Compound  Symmetry  Functional  Mean energy of a set of vacancies [eV]
TiCoRu2Al2  P3m1, #156  DFT (r2SCAN)  2.37
NbCoSi  P-62m, #189  DFT (r2SCAN)  1.90
ZrNi4Cu  F-43m, #216  DFT (r2SCAN)  1.96
Zr4CuAl7  P-3m1  DFT (r2SCAN)  1.98
Zr2WSi2  P4/mbm  DFT (r2SCAN)  2.87
ScMoGe  I4/mmm  DFT (r2SCAN)  2.15
Zr2VAl3  Cmcm, #63  DFT (r2SCAN)  2.69
Hf6W3Mo2Re6Zn  C2, #5  DFT (r2SCAN)  3.28
Zr4Mn5Ni3  Amm2  DFT (r2SCAN)  2.03
YAlSi  Cmcm, #63  DFT (r2SCAN)  1.79
Hf2MoSi2  P4/mbm, #127  DFT (r2SCAN)  2.83
ScNb2Os4Al  P4/mmm, #123  DFT (r2SCAN)  2.68
ThPtGe  P63/mmc  DFT (r2SCAN)  1.99
Sr4Zn3Al3Si17  R3c, #161  DFT (r2SCAN)  1.80
Nb3GaSi5  C2, #5  DFT (r2SCAN)  2.81
Sr2LaCu2ZnSi3  Cmcm  DFT (LDA)  2.02
Sc12ReCo2Si2Sb  Immm  DFT (r2SCAN)  2.10
Mn5Pd2  Immm  DFT (r2SCAN)  1.61
WMnIr2  P4/mmm, #123  DFT (r2SCAN)  2.41
Sc2Ti3Si4  P41212  DFT (r2SCAN)  2.40
KBa3Zn3Al2Si18  P23, #195  DFT (r2SCAN)  1.97
MgZr2Nb2Al5  R-3m, #166  DFT (r2SCAN)  1.98
TiNi12Si3  Im-3m, #229  DFT (r2SCAN)  1.58
Zr4GaSi3  Cm  DFT (r2SCAN)  2.66